Computed values

At the DD-RSH-CAM level, Au on C's site in 4H-SiC (space group P63mc) (on the 2b site with 4 Si neighbours at a mean 1.88 Å) shows a d_min(Au–Si), q = +3 of 2.31 Å, an Au displacement from the ideal lattice site, charge state +3 of 0.01 Å, a d_min(Au–Si), q = +2 of 2.29 Å, an Au displacement from the ideal lattice site, charge state +2 of 0.13 Å, a d_min(Au–Si), q = +1 of 2.25 Å and an Au displacement from the ideal lattice site, charge state +1 of 0.19 Å.